Simulation summary

r²SCAN predicts that a (010)-oriented surface of MoO2-type TcO₂ (4.8 Å thick layer) has an electronic DOS in a window of about ±0.2 eV centered on the Fermi energy of 0.462 states/eV per atom.
GGA-PBEsol gives monoclinic strontium calcium nickel arsenide SrCaNi₄As₄ [C2/m] an electronic DOS in a window of about ±0.2 eV centered on the Fermi energy of 0.513 states/eV per atom.
GGA-PBEsol gives hexagonal diamond Sn [P6₃/mmc] (remark: doubtful) an electronic DOS in a window of about ±0.2 eV centered on the Fermi energy of 0.053 states/eV per atom.
GGA-PBEsol predicts that a (010)-oriented surface of orthorhombic intermetallic Fe₃CoPdNi [Amm2] (3.6 Å thick layer) has an electronic DOS in a window of about ±0.2 eV centered on the Fermi energy of 1.089 states/eV per atom, a spin polarization near EF of -64.04 % and a largest local spin magnetic moment μ_spin of 2.908 μ_B.
LDA gives HfSTe [P3m1] an electronic DOS in a window of about ±0.2 eV centered on the Fermi energy of 0.232 states/eV per atom and an average vF of 3.986 10⁵ m/s.
rev-vdW-DF2 predicts that the (100) surface of Co2ZrSi2 [I4/mmm] (5.6 Å film) has an electronic DOS in a window of about ±0.2 eV centered on the Fermi energy of 1.066 states/eV per atom.
GGA-PBEsol predicts that a (001)-oriented surface of Ni (8.7 Å thick layer) has an electronic DOS in a window of about ±0.2 eV centered on the Fermi energy of 1.667 states/eV per atom, a spin polarization near EF of -80.38 % and a largest local spin magnetic moment μ_spin of 0.783 μ_B.
GGA-PBE gives a (010)-oriented surface of orthorhombic platinum nickel germanide PtNiGe₂ [Pmc2₁] (11.9 Å thick layer) an electronic DOS in a window of about ±0.2 eV centered on the Fermi energy of 0.537 states/eV per atom.